HSE06 predicts that the Cu–Al complex (Cu$_\text{i}$–Al$_\text{Hf}$) in monoclinic hafnium oxide (charge +1, spin 1/2, about C1 symmetry, nucleus: O with 1 Al at 1.92 Å, 1 Cu at 1.95 Å and 2 Hf at 2.17 to 2.22 Å, 1.95 Å from the atom with the most spin) has a site-projected net spin of p character (PAW sphere) of 0.070 electrons.